[a search for hops corrected in HSE06 (with a learned potential, which alone relaxed some or all structures)] AlGaSiO₅ (space group Pnma, orthorhombic), ion: H, by: interstitial, directions: 1: HSE06 diffusion barrier for interstitial hydrogen along the most favourable path = 0.22 eV
[a search for hops corrected in HSE06 (with a learned potential, which alone relaxed some or all structures)] Li2HfO3 (space group C2/m), ion: H, by: interstitial, directions: 1: HSE06 diffusion barrier for interstitial hydrogen along the most favourable path = 0.43 eV